[r2SCAN+rVV10] Ba-doped rock-salt SrO (1 Ba replacing Sr in 16 formula units), stress-free, space group Im-3m (remark: not checked against measurements): average Sr–ligand bond length = 2.578 Å, minimum Sr bond distance d_min = 2.507 Å, effective coordination number (ECoN) of Sr = 6, maximum deviation of strontium from its ideal crystallographic position = 0.02 Å, average Ba–ligand bond length = 2.661 Å, minimum Ba bond distance d_min = 2.661 Å